crystal  space group  case  functional  defect formation energy [eV]
PbFCl-type zirconium oxysulfide  -  neutral lithium interstitial, pure-element reservoirs, 24-atom supercell  SevenNet-l3i5 (machine-learned potential)  1.01
tetragonal ordered Ti0.5Zr0.5N  P4/mmm, #123  neutral nitrogen-site vacancy (next to 2 Ti and 4 Zr), pure-element reservoirs, 32-atom supercell  GGA-PBEsol  3.34